Computed values

DFT-PBEsol run on MgMnOSe (space group Pm), +1% biaxial strain in the (010) plane finished: maximum site-projected spin moment = 4.068 μ_B
EAM (force field) run on monoclinic W₃Ag (space group P2/m, monoclinic) finished: bulk modulus K = 263 GPa
RPBE run on rhombohedral Ge₃Si₂ (space group R3m, rhombohedral) (remark: doubtful: it includes the strain energy of another functional's geometry) finished: E_f = 0.04 eV atom⁻¹
DFT-PBEsol run on rhombohedral AuAlO₂ (space group R-3m, rhombohedral) finished: E_f = -1.68 eV atom⁻¹
DFT (r2SCAN) run on hexagonal Cu₂NiSe₃ (space group P-6m2, hexagonal), under 4.5 GPa (remark: doubtful) finished: magnetic moment per atom = 0.16 μB/atom
DFT-PBEsol run on monoclinic ScRh₆C₂Se₂ (space group Pm, monoclinic) finished: E_f = -0.14 eV atom⁻¹
DFT-PBEsol run on rhombohedral Pb₂SeTe (space group R-3m, rhombohedral) finished: E_f = -0.45 eV atom⁻¹
PET-OMat-S (machine-learned potential) run on Ti2NbCu3 (space group P3m1) (remark: without LO-TO splitting) finished: highest optical phonon frequency at Γ = 246 1/cm